{"formula": "Cl-covered monoclinic HfO2(-111) with 2.3 terminal (on-top) and 6.9 bridging Cl per nm²", "case": "one impact of a neutral 15 eV Ar atom, incident along the normal, aimed at a point 0.1 Å from the highest Hf atom, on a line that passes 0.10 Å from Hf at the top and 1.27 Å from O 1.5 Å below the top, slab at 0 K, depths below the host's highest atom, negative above it", "xc": "r²SCAN molecular dynamics", "remark": "one trajectory, not a mean", "depth coordinate of the projectile at time 1.3 fs [Å]": -4.79, "depth coordinate of the projectile at time 8.9 fs [Å]": -4.14, "depth coordinate of the projectile at time 16.6 fs [Å]": -3.49, "depth coordinate of the projectile at time 24.3 fs [Å]": -2.86, "depth coordinate of the projectile at time 34.3 fs [Å]": -2.16, "depth coordinate of the projectile at time 44.2 fs [Å]": -1.75}
{"formula": "bare (0001)-oriented Ru", "case": "band of the torsion of CH3 bonded to three Ru (one mode per cell) at the reacting site after the step AlMe2(OiPr) → AlMe(OiPr)* + Me*, 1.0 nm² cell", "xc": "rev-vdW-DF2", "remark": "such values missed their lab check in r2SCAN+rVV10; the product may have lower forms", "ω_harm [cm⁻¹]": 466}
{"formula": "antipolar orthorhombic (Pbca) HfO2 doped with 6.25 cat.% Y, charge-compensated by oxygen vacancies on 1.56% of the O sites", "case": "clamped to the polar phase's (001) plane at -2% biaxial strain, in its own lowest orientation, one quasi-random Hf30Y2O63 cell", "xc": "r²SCAN+rVV10", "remark": "not checked against measurements", "calculated E_g (counting any defect levels) [eV]": 4.37}
{"formula": "C2H5(ads) on Cl-precovered Ir(111) with an Cl areal density of 7.8 × 10^14 cm⁻²", "case": "1.03 nm² cell", "xc": "rev-vdW-DF2", "remark": "the layer rearranges into a higher form than its reference, and a lower one may exist; the search may have missed a lower arrangement of the layer", "shortest interfacial C–Ir bond, adsorbate C to surface Ir [Å]": 2.17, "length of the longest C-H bond within the adsorbed species [Å]": 1.11, "d(C–C) in the adsorbate [Å]": 1.51}